- LiPbNO in R3m, No. 160: PET-OMat-S (machine-learned potential) min. optical phonon freq. at Γ (imag. as negative) 104.8 cm⁻¹, mean κ_lat (T = 300 K) 8.863 W m-1 K-1, lattice thermal conductivity perpendicular to the c axis at 300 K 10.62 W m-1 K-1, lattice thermal conductivity parallel to c (300 K) 5.346 W m-1 K-1, isotopically pure lattice thermal conductivity κ_pure at 300 K, averaged over x, y and z 8.895 W m-1 K-1
- RhSb in P213: DFT-HSE06 formation enthalpy -0.47 eV per atom
- Mg6IrRh2 in P-3m1, No. 164: DFT-PBEsol formation enthalpy -0.28 eV per atom
- W3Ti in P4/mmm: PET-OMAD-S (machine-learned potential) (remark: without LO-TO splitting) maximum zone-center phonon frequency (no LO-TO splitting) 303 cm⁻¹
- Na2LiRhH6 in P-3m1, No. 164, +1.6% biaxial strain in the (0001) plane, other dimensions held: RS-DDH calculated minimum direct band gap 5.788 eV
- ZrVRu2 in P4/mmm, No. 123: DFT-PBEsol Poisson's ratio νH in the Hill approximation 0.400, polycrystalline longitudinal sound velocity 5.520 km/s, transverse sound velocity vt of the polycrystalline aggregate 2.256 km/s, Debye temperature (elastic) 308.2 K
- In3P2As in Imm2, No. 44: DFT-HSE06 calculated VBM–CBM gap 1.01 eV
- Y2In2Se in C2/m, No. 12: DFT-r2SCAN mean atomic volume 26.0 Å³ per atom